Computed values

Calculations on interstitial H near the SiO2/GaN(1-100) interface (3.3 Å inside a-SiO2 from interface 1, coordinated by 1 O (q = +1) or 1 Si (q = -1)) with HSE06 hybrid DFT (remark: one site in one model; this method missed its lab check) yield an isotropic 1H hyperfine parameter at the most spin-polarized atom in charge state 0 of 1459.9 MHz.